Relaxed structures from a DFT study of Mg on Ga's site at the threading edge (a-type) dislocation in GaN (P63mc)

They can include metastable forms and reference structures, such as a clean host or a free molecule. Learned potentials proposed many of the starting structures, and made any amorphous part.

The defect in the dipole's cell (Ga339MgN340, net moment 1 μB), relaxed in r2SCAN:
680
Lattice="27.1075 0 -0.0001 1.6682 27.6389 -0.0003 0 0 10.3674" pbc="T T T"
Ga 22.842 0.24 0.001
Ga 16.116 0.293 0.002
Ga 26.237 0.38 0
Ga 12.717 0.481 0
Ga 2.539 0.553 -0.001
Ga 5.942 0.693 0
Ga 9.314 0.667 0
Ga 7.633 3.455 0
Ga 14.931 8.545 -0.001
Ga 17.558 22.559 -0.001
Ga 19.461 25.148 0
Ga 22.819 25.125 -0.001
Ga 16.016 25.344 0
Ga 26.272 25.282 0
Ga 2.574 25.459 -0.001
Ga 12.624 25.533 -0.001
Ga 9.281 25.618 -0.001
Ga 21.163 19.176 0.108
N 18.024 8.424 1.947
N 21.158 8.378 1.946
N 24.298 8.429 1.946
N 14.927 8.562 1.946
N 27.405 8.573 1.944
N 3.32 8.799 1.936
N 11.91 8.779 1.939
N 6.135 9.197 1.887
N 9.094 9.177 1.891
N 19.625 11.17 1.938
N 22.694 11.168 1.938
N 16.585 11.304 1.94
N 25.74 11.302 1.938
N 1.626 11.536 1.937
N 13.596 11.529 1.939
N 4.561 11.831 1.922
N 10.666 11.819 1.924
N 7.617 11.944 1.918
N 21.158 13.911 1.927
N 18.144 14.027 1.931
N 24.177 14.016 1.93
N 15.176 14.285 1.939
N 27.148 14.279 1.937
N 3.019 14.525 1.934
N 12.202 14.524 1.935
N 6.071 14.662 1.932
N 9.158 14.661 1.932
N 19.677 16.706 1.914
N 22.642 16.69 1.912
N 16.756 17.034 1.937
N 25.562 17.016 1.935
N 1.451 17.244 1.938
N 13.763 17.255 1.939
N 4.511 17.386 1.939
N 7.613 17.435 1.939
N 10.711 17.391 1.94
N 21.166 19.467 1.9
N 18.444 19.777 1.931
N 23.872 19.756 1.928
N 26.875 19.948 1.935
N 15.437 19.974 1.938
N 2.874 20.086 1.943
N 12.341 20.106 1.945
N 6.029 20.166 1.945
N 9.195 20.173 1.946
N 19.481 0.173 1.967
N 22.841 0.208 1.968
N 16.119 0.262 1.97
N 26.237 0.346 1.963
N 2.538 0.519 1.964
N 12.719 0.451 1.968
N 9.314 0.645 1.971
N 5.941 0.67 1.97
N 17.838 2.919 1.962
N 21.154 2.891 1.961
N 14.495 3.036 1.965
N 24.487 2.95 1.961
N 0.753 3.085 1.962
N 11.094 3.236 1.969
N 4.17 3.273 1.968
N 7.634 3.446 1.982
N 19.527 5.624 1.956
N 22.788 5.631 1.956
N 16.262 5.697 1.959
N 26.071 5.717 1.957
N 2.289 5.878 1.961
N 12.959 5.85 1.964
N 9.556 6.123 1.975
N 5.704 6.152 1.973
N 17.569 22.536 1.971
N 24.719 22.501 1.969
N 14.188 22.745 1.96
N 28.117 22.696 1.957
N 4.328 22.832 1.955
N 7.613 22.892 1.955
N 10.89 22.863 1.956
N 19.439 25.113 1.98
N 22.846 25.089 1.979
N 26.279 25.249 1.964
N 16.011 25.315 1.966
N 2.574 25.425 1.96
N 12.623 25.508 1.964
N 5.943 25.563 1.961
N 9.281 25.596 1.963
N 21.139 22.304 2.096
Ga 19.49 2.019 2.592
Ga 16.146 2.108 2.593
Ga 22.829 2.051 2.592
Ga 26.199 2.182 2.592
Ga 12.759 2.296 2.595
Ga 2.495 2.357 2.594
Ga 5.926 2.529 2.598
Ga 9.335 2.505 2.598
Ga 21.158 4.729 2.591
Ga 17.878 4.758 2.591
Ga 24.447 4.787 2.591
Ga 0.663 4.918 2.591
Ga 14.576 4.875 2.592
Ga 4.056 5.109 2.595
Ga 11.202 5.075 2.597
Ga 7.643 5.31 2.636
Ga 16.428 7.533 2.593
Ga 19.576 7.461 2.592
Ga 22.743 7.467 2.591
Ga 25.9 7.551 2.592
Ga 1.903 7.698 2.592
Ga 13.329 7.675 2.594
Ga 4.912 7.909 2.592
Ga 10.318 7.888 2.594
Ga 21.159 10.207 2.591
Ga 18.067 10.256 2.592
Ga 24.255 10.26 2.591
Ga 15.019 10.401 2.592
Ga 27.311 10.41 2.59
Ga 3.197 10.638 2.587
Ga 12.029 10.622 2.588
Ga 6.113 10.985 2.586
Ga 9.113 10.971 2.587
Ga 19.621 12.988 2.589
Ga 22.695 12.986 2.588
Ga 16.587 13.135 2.589
Ga 25.736 13.131 2.588
Ga 1.607 13.379 2.586
Ga 13.613 13.374 2.587
Ga 4.579 13.643 2.588
Ga 10.644 13.634 2.589
Ga 7.614 13.744 2.588
Ga 21.155 15.709 2.584
Ga 18.125 15.843 2.584
Ga 24.193 15.829 2.584
Ga 15.187 16.131 2.587
Ga 27.135 16.122 2.586
Ga 3.02 16.353 2.588
Ga 12.199 16.354 2.589
Ga 6.074 16.482 2.589
Ga 9.151 16.481 2.589
Ga 19.709 18.507 2.571
Ga 22.609 18.486 2.57
Ga 16.865 18.883 2.586
Ga 25.449 18.86 2.584
Ga 1.363 19.08 2.587
Ga 13.848 19.093 2.588
Ga 4.471 19.216 2.587
Ga 10.75 19.222 2.588
Ga 7.613 19.264 2.588
Ga 19.269 21.525 2.58
Ga 23.01 21.496 2.58
Ga 15.814 21.79 2.579
Ga 26.481 21.758 2.577
Ga 2.705 21.913 2.584
Ga 12.505 21.937 2.585
Ga 5.985 21.998 2.586
Ga 9.243 22.006 2.587
Ga 21.139 24.165 2.602
Ga 24.597 24.335 2.582
Ga 17.683 24.375 2.583
Ga 28.02 24.526 2.586
Ga 14.277 24.582 2.587
Ga 4.286 24.667 2.588
Ga 7.617 24.73 2.589
Ga 10.933 24.702 2.589
Ga 22.83 26.944 2.591
Ga 19.458 26.97 2.591
Ga 26.233 27.087 2.591
Ga 16.054 27.159 2.591
Ga 2.535 27.26 2.591
Ga 5.933 27.407 2.591
Ga 9.291 27.445 2.592
Ga 12.652 27.354 2.592
Ga 7.608 8.455 2.717
N 21.159 4.748 4.548
N 17.88 4.777 4.55
N 24.446 4.808 4.548
N 0.658 4.943 4.55
N 16.435 7.532 4.538
N 19.578 7.465 4.539
N 22.742 7.472 4.538
N 25.893 7.552 4.536
N 1.884 7.689 4.531
N 13.346 7.664 4.534
N 4.877 7.885 4.521
N 10.349 7.863 4.524
N 7.606 8.163 4.51
N 18.062 10.247 4.533
N 21.159 10.203 4.532
N 24.259 10.252 4.532
N 15.011 10.383 4.533
N 27.318 10.394 4.531
N 3.206 10.619 4.527
N 12.018 10.601 4.529
N 6.128 10.943 4.504
N 9.097 10.927 4.506
N 19.614 12.976 4.525
N 22.701 12.975 4.525
N 16.571 13.115 4.527
N 25.751 13.113 4.526
N 1.624 13.357 4.529
N 13.596 13.351 4.53
N 4.594 13.619 4.521
N 10.629 13.609 4.523
N 7.614 13.723 4.518
N 21.154 15.693 4.511
N 18.109 15.82 4.516
N 24.208 15.807 4.514
N 15.177 16.107 4.53
N 27.145 16.1 4.528
N 3.031 16.335 4.529
N 12.188 16.333 4.53
N 6.078 16.468 4.528
N 9.147 16.466 4.529
N 22.632 18.443 4.476
N 19.684 18.465 4.479
N 25.45 18.836 4.523
N 16.864 18.857 4.526
N 1.364 19.065 4.534
N 13.847 19.075 4.536
N 4.473 19.209 4.536
N 10.749 19.213 4.537
N 7.613 19.259 4.537
N 26.491 21.761 4.55
N 2.706 21.922 4.547
N 12.505 21.942 4.548
N 5.985 22.007 4.546
N 9.243 22.014 4.546
N 19.49 2.047 4.557
N 16.143 2.137 4.557
N 22.831 2.081 4.555
N 26.201 2.216 4.553
N 12.755 2.328 4.56
N 2.497 2.393 4.558
N 9.33 2.53 4.569
N 5.928 2.555 4.568
N 14.58 4.895 4.552
N 4.052 5.137 4.559
N 11.204 5.101 4.561
N 7.638 5.325 4.594
N 19.2 21.517 4.579
N 23.083 21.486 4.577
N 15.804 21.79 4.552
N 21.136 24.217 4.598
N 17.672 24.41 4.557
N 24.606 24.371 4.556
N 14.271 24.607 4.554
N 28.024 24.556 4.551
N 4.289 24.691 4.551
N 7.618 24.749 4.552
N 10.931 24.721 4.553
N 19.452 27.005 4.563
N 22.833 26.979 4.562
N 26.238 27.124 4.556
N 16.046 27.193 4.559
N 2.54 27.296 4.554
N 5.936 27.436 4.557
N 12.646 27.383 4.559
N 9.29 27.469 4.559
Ga 19.481 0.196 5.187
Ga 22.839 0.235 5.184
Ga 16.119 0.288 5.185
Ga 26.237 0.38 5.183
Ga 12.718 0.481 5.184
Ga 2.539 0.553 5.183
Ga 5.942 0.693 5.183
Ga 9.314 0.666 5.184
Ga 17.839 2.937 5.183
Ga 21.155 2.909 5.182
Ga 24.486 2.973 5.181
Ga 0.751 3.114 5.181
Ga 14.496 3.059 5.182
Ga 4.169 3.305 5.181
Ga 11.093 3.265 5.182
Ga 7.633 3.455 5.183
Ga 19.529 5.631 5.18
Ga 22.787 5.64 5.179
Ga 16.268 5.703 5.179
Ga 26.065 5.727 5.177
Ga 2.281 5.888 5.173
Ga 12.967 5.856 5.175
Ga 9.555 6.142 5.172
Ga 5.706 6.176 5.17
Ga 18.024 8.415 5.182
Ga 21.158 8.372 5.181
Ga 24.297 8.421 5.181
Ga 14.931 8.545 5.183
Ga 27.401 8.558 5.181
Ga 3.311 8.777 5.18
Ga 11.918 8.755 5.182
Ga 6.164 9.141 5.159
Ga 9.061 9.12 5.161
Ga 19.62 11.155 5.182
Ga 22.698 11.155 5.182
Ga 16.574 11.284 5.182
Ga 25.75 11.284 5.181
Ga 1.636 11.514 5.178
Ga 13.585 11.505 5.179
Ga 4.58 11.804 5.175
Ga 10.645 11.79 5.176
Ga 7.616 11.92 5.174
Ga 21.158 13.891 5.182
Ga 18.128 14.003 5.181
Ga 24.192 13.994 5.181
Ga 15.158 14.261 5.179
Ga 27.165 14.257 5.178
Ga 3.036 14.504 5.179
Ga 12.184 14.501 5.18
Ga 6.077 14.648 5.179
Ga 9.15 14.646 5.179
Ga 19.661 16.67 5.18
Ga 22.656 16.655 5.179
Ga 16.743 17.016 5.178
Ga 25.575 16.999 5.177
Ga 1.461 17.228 5.181
Ga 13.754 17.237 5.182
Ga 4.517 17.377 5.181
Ga 7.613 17.428 5.181
Ga 10.705 17.38 5.182
Ga 23.861 19.741 5.172
Ga 18.453 19.763 5.176
Ga 26.867 19.944 5.18
Ga 15.445 19.968 5.181
Ga 2.87 20.088 5.181
Ga 12.345 20.105 5.182
Ga 6.028 20.17 5.181
Ga 9.196 20.176 5.182
Ga 24.72 22.535 5.181
Ga 17.563 22.571 5.184
Ga 28.112 22.723 5.179
Ga 14.192 22.766 5.18
Ga 4.326 22.853 5.18
Ga 7.614 22.908 5.181
Ga 10.892 22.88 5.181
Ga 19.434 25.144 5.195
Ga 22.846 25.118 5.195
Ga 16.012 25.345 5.185
Ga 26.275 25.283 5.185
Ga 2.573 25.458 5.183
Ga 12.624 25.532 5.183
Ga 5.944 25.588 5.182
Ga 9.281 25.618 5.183
Ga 21.164 19.206 5.304
Ga 21.122 22.353 5.251
N 22.842 0.21 7.149
N 26.238 0.347 7.147
N 2.539 0.52 7.148
N 17.838 2.919 7.146
N 21.154 2.891 7.145
N 14.494 3.037 7.148
N 24.487 2.951 7.144
N 0.753 3.086 7.145
N 19.527 5.624 7.14
N 22.788 5.631 7.139
N 16.262 5.697 7.142
N 26.071 5.717 7.141
N 2.289 5.878 7.145
N 12.959 5.851 7.147
N 18.024 8.424 7.131
N 21.158 8.378 7.13
N 24.298 8.429 7.13
N 14.927 8.562 7.13
N 27.405 8.573 7.128
N 3.32 8.799 7.119
N 11.91 8.778 7.123
N 6.135 9.197 7.071
N 9.094 9.177 7.074
N 19.625 11.17 7.122
N 22.693 11.169 7.121
N 16.585 11.304 7.123
N 25.74 11.302 7.122
N 1.626 11.536 7.121
N 13.595 11.529 7.123
N 4.561 11.831 7.106
N 10.666 11.819 7.108
N 7.617 11.944 7.102
N 21.158 13.913 7.111
N 18.143 14.027 7.115
N 24.177 14.016 7.113
N 15.175 14.284 7.122
N 27.148 14.278 7.12
N 3.019 14.525 7.117
N 12.201 14.523 7.119
N 6.071 14.662 7.115
N 9.158 14.661 7.116
N 19.675 16.708 7.098
N 22.643 16.691 7.096
N 16.753 17.032 7.119
N 25.566 17.013 7.117
N 1.453 17.243 7.121
N 13.762 17.254 7.123
N 4.512 17.385 7.122
N 7.613 17.435 7.123
N 10.71 17.391 7.123
N 21.166 19.47 7.099
N 23.891 19.741 7.1
N 18.426 19.765 7.104
N 26.883 19.948 7.12
N 15.43 19.974 7.123
N 2.877 20.087 7.126
N 12.338 20.107 7.128
N 6.03 20.166 7.129
N 9.194 20.173 7.129
N 17.542 22.546 7.145
N 24.745 22.509 7.142
N 14.181 22.747 7.14
N 28.124 22.699 7.137
N 4.33 22.833 7.138
N 7.613 22.892 7.138
N 10.888 22.864 7.139
N 26.283 25.251 7.148
N 2.576 25.426 7.144
N 12.622 25.509 7.147
N 5.944 25.563 7.145
N 9.28 25.597 7.147
N 19.481 0.172 7.153
N 16.117 0.264 7.151
N 12.718 0.453 7.151
N 9.314 0.645 7.154
N 5.941 0.671 7.154
N 11.093 3.236 7.153
N 4.17 3.273 7.151
N 7.634 3.446 7.166
N 9.556 6.123 7.159
N 5.704 6.152 7.157
N 21.129 22.326 7.217
N 19.423 25.121 7.158
N 22.859 25.094 7.157
N 16.006 25.318 7.15
Ga 19.49 2.02 7.777
Ga 16.145 2.109 7.777
Ga 22.83 2.053 7.776
Ga 26.2 2.183 7.776
Ga 12.759 2.297 7.779
Ga 2.496 2.358 7.778
Ga 5.926 2.53 7.781
Ga 9.334 2.505 7.782
Ga 21.158 4.729 7.775
Ga 17.878 4.759 7.775
Ga 24.447 4.787 7.774
Ga 0.663 4.918 7.775
Ga 14.576 4.875 7.776
Ga 4.057 5.109 7.779
Ga 11.202 5.075 7.781
Ga 7.643 5.31 7.819
Ga 16.428 7.533 7.777
Ga 19.576 7.461 7.776
Ga 22.743 7.467 7.775
Ga 25.901 7.551 7.775
Ga 1.903 7.698 7.776
Ga 13.329 7.675 7.778
Ga 4.912 7.909 7.776
Ga 10.318 7.888 7.778
Ga 21.159 10.208 7.775
Ga 18.067 10.256 7.776
Ga 24.255 10.26 7.775
Ga 15.019 10.401 7.775
Ga 27.311 10.41 7.774
Ga 3.197 10.638 7.771
Ga 12.028 10.622 7.772
Ga 6.114 10.985 7.77
Ga 9.113 10.971 7.771
Ga 19.621 12.989 7.772
Ga 22.695 12.987 7.772
Ga 16.587 13.135 7.772
Ga 25.736 13.131 7.771
Ga 1.608 13.378 7.77
Ga 13.612 13.374 7.771
Ga 4.58 13.642 7.772
Ga 10.644 13.633 7.773
Ga 7.614 13.744 7.772
Ga 21.155 15.713 7.767
Ga 18.124 15.844 7.767
Ga 24.193 15.83 7.767
Ga 15.185 16.129 7.77
Ga 27.137 16.12 7.769
Ga 3.022 16.353 7.772
Ga 12.197 16.353 7.773
Ga 6.074 16.481 7.772
Ga 9.151 16.481 7.773
Ga 19.707 18.512 7.754
Ga 22.611 18.49 7.752
Ga 16.853 18.877 7.772
Ga 25.462 18.854 7.77
Ga 1.369 19.079 7.771
Ga 13.842 19.092 7.772
Ga 4.474 19.216 7.771
Ga 10.748 19.222 7.772
Ga 7.613 19.264 7.772
Ga 19.167 21.506 7.783
Ga 23.121 21.472 7.781
Ga 15.794 21.789 7.768
Ga 26.502 21.757 7.766
Ga 2.71 21.914 7.767
Ga 12.501 21.937 7.769
Ga 5.986 21.998 7.77
Ga 9.242 22.007 7.77
Ga 21.137 24.212 7.801
Ga 24.606 24.34 7.778
Ga 17.674 24.381 7.778
Ga 28.023 24.527 7.772
Ga 14.273 24.584 7.773
Ga 4.287 24.667 7.772
Ga 7.617 24.73 7.772
Ga 10.931 24.703 7.773
Ga 22.835 26.949 7.782
Ga 19.452 26.976 7.782
Ga 26.235 27.089 7.775
Ga 16.051 27.161 7.776
Ga 2.536 27.261 7.775
Ga 5.933 27.407 7.775
Ga 9.29 27.445 7.776
Ga 12.651 27.355 7.776
Ga 7.608 8.455 7.9
N 16.14 2.143 9.741
N 19.49 2.052 9.74
N 22.835 2.087 9.738
N 26.203 2.217 9.737
N 12.754 2.329 9.744
N 2.498 2.393 9.741
N 21.159 4.75 9.732
N 17.88 4.778 9.733
N 24.447 4.811 9.731
N 0.658 4.943 9.733
N 14.579 4.897 9.736
N 4.052 5.137 9.743
N 11.204 5.101 9.745
N 16.435 7.532 9.722
N 19.578 7.465 9.723
N 22.742 7.473 9.722
N 25.894 7.552 9.72
N 1.884 7.689 9.715
N 13.345 7.665 9.718
N 4.878 7.885 9.705
N 10.349 7.862 9.708
N 7.606 8.162 9.693
N 18.061 10.246 9.717
N 21.159 10.202 9.716
N 24.26 10.252 9.716
N 15.01 10.383 9.716
N 27.318 10.393 9.714
N 3.207 10.618 9.711
N 12.018 10.601 9.713
N 6.128 10.943 9.688
N 9.097 10.927 9.69
N 19.614 12.975 9.709
N 22.701 12.974 9.708
N 16.57 13.112 9.711
N 25.753 13.111 9.709
N 13.595 13.349 9.714
N 1.625 13.355 9.712
N 4.595 13.619 9.705
N 10.628 13.608 9.706
N 7.614 13.723 9.701
N 21.154 15.691 9.695
N 18.105 15.815 9.699
N 24.212 15.803 9.698
N 15.172 16.102 9.714
N 27.149 16.095 9.712
N 3.033 16.334 9.713
N 12.186 16.332 9.714
N 6.078 16.467 9.712
N 9.146 16.466 9.713
N 22.643 18.435 9.66
N 19.671 18.456 9.663
N 16.848 18.842 9.712
N 25.465 18.822 9.708
N 1.371 19.063 9.718
N 13.84 19.074 9.72
N 4.475 19.208 9.72
N 10.747 19.213 9.721
N 7.613 19.259 9.721
N 23.188 21.448 9.733
N 19.095 21.479 9.736
N 15.781 21.791 9.738
N 26.514 21.762 9.735
N 2.712 21.923 9.731
N 12.498 21.942 9.732
N 5.986 22.007 9.729
N 9.242 22.014 9.73
N 21.137 24.309 9.74
N 17.672 24.411 9.747
N 24.606 24.372 9.745
N 14.269 24.608 9.739
N 28.026 24.558 9.736
N 4.29 24.692 9.735
N 7.618 24.75 9.735
N 10.93 24.722 9.737
N 19.441 27.024 9.749
N 22.845 26.999 9.748
N 26.24 27.126 9.74
N 16.044 27.195 9.743
N 2.541 27.297 9.738
N 5.937 27.436 9.741
N 12.645 27.384 9.743
N 9.289 27.469 9.742
N 9.33 2.53 9.752
N 5.928 2.555 9.752
N 7.638 5.325 9.778
Ga 6.164 9.141 10.343
Ga 9.061 9.12 10.345
Ga 19.481 0.198 10.365
Ga 17.838 2.938 10.366
Ga 21.156 2.91 10.365
Ga 24.488 2.976 10.365
Ga 0.751 3.115 10.365
Ga 14.494 3.061 10.366
Ga 4.169 3.305 10.365
Ga 11.093 3.265 10.365
Ga 19.529 5.632 10.364
Ga 22.788 5.641 10.363
Ga 16.267 5.703 10.362
Ga 26.066 5.728 10.361
Ga 2.281 5.888 10.356
Ga 12.966 5.857 10.358
Ga 9.555 6.142 10.355
Ga 5.706 6.176 10.354
Ga 18.024 8.415 10.366
Ga 21.159 8.372 10.365
Ga 24.298 8.421 10.364
Ga 27.402 8.558 10.365
Ga 3.311 8.776 10.363
Ga 11.918 8.755 10.366
Ga 19.62 11.154 10.366
Ga 22.698 11.154 10.366
Ga 16.573 11.282 10.366
Ga 25.751 11.283 10.365
Ga 1.637 11.513 10.362
Ga 13.584 11.504 10.363
Ga 4.58 11.803 10.358
Ga 10.645 11.79 10.359
Ga 7.616 11.92 10.357
Ga 21.157 13.889 10.365
Ga 18.127 14 10.365
Ga 24.193 13.991 10.364
Ga 15.157 14.258 10.363
Ga 27.167 14.254 10.362
Ga 3.037 14.504 10.363
Ga 12.183 14.5 10.364
Ga 6.077 14.647 10.363
Ga 9.15 14.646 10.363
Ga 22.66 16.648 10.362
Ga 19.657 16.663 10.362
Ga 16.737 17.01 10.363
Ga 25.58 16.993 10.362
Ga 1.462 17.227 10.364
Ga 13.752 17.235 10.365
Ga 4.518 17.376 10.365
Ga 7.613 17.428 10.365
Ga 10.704 17.38 10.366
Ga 23.882 19.736 10.356
Ga 18.432 19.759 10.357
Ga 26.873 19.943 10.362
Ga 15.438 19.967 10.363
Ga 2.873 20.089 10.365
Ga 12.341 20.106 10.366
Ga 6.029 20.17 10.365
Ga 9.195 20.177 10.366
Mg 21.136 22.311 10.354
Ga 24.728 22.525 10.366
Ga 28.119 22.723 10.364
Ga 14.185 22.767 10.365
Ga 4.329 22.853 10.364
Ga 7.614 22.909 10.365
Ga 10.89 22.88 10.365
Ga 5.945 25.589 10.366
